formula  space group  case  method  result
barium metaniobate  C2/m  -  GGA-PBEsol  wavenumber of the lowest-lying optical phonon at the Brillouin zone centre (negative if imaginary) 84.74 1/cm; average ε∞ 4.234; isotropically averaged refractive index n(λ → ∞) 2.058
AlAu  P2₁3  in the unit cell of PdAl  r²SCAN  wavenumber of the lowest-lying optical phonon at the Brillouin zone centre (negative if imaginary) 64.73 1/cm